Simulation summary

Within HSE, ordered Ge0.5Si0.5C in P-4m2, tetragonal (biaxial ε_∥ = +2.4%, (001) plane) is found to have a calculated lowest direct bandgap of 2.553 eV.

ordered NbMo0.5W0.5 in Imm2, orthorhombic was studied in r²SCAN, where its mass per unit volume equals 11.58 g/cm3, its nearest-neighbor distance averaged over all atoms equals 2.786 Å, its avg. distance from W to its 8 NNs equals 2.788 Å and its avg. distance from Mo to its 8 NNs equals 2.788 Å.

Within GGA-PBEsol, BaPdGe2 in R-3m is found to have a cell volume per atom of 23 Å³/atom.

BaCl6RbSb in P312, trigonal was studied in r²SCAN (remark: without LO-TO splitting), where its highest Γ-point phonon frequency equals 241 cm⁻¹.

MoN4Nb3Ti4 in I4mm, tetragonal was studied in HSEsol, where its cell volume per atom equals 12 Å³/atom.

Within LDA, HgSeSnTe in Cm, monoclinic is found to have a formation energy of -0.2 eV per atom.

ordered W0.25Mo0.75Se2 in P-6m2, hexagonal (+1.5% uniaxial deformation along [11-20]) was studied in GFN1-xTB (tight binding) (remark: doubtful: it relaxed to a cell whose proportions differ from the given one's by over 8%; without LO-TO splitting), where its highest Γ-point phonon frequency equals 299 cm⁻¹.

Lu6N3OS2 in C2/m, monoclinic was studied in r²SCAN, where its softest optical mode frequency at q = 0 (negative if unstable) equals 86.45 cm⁻¹.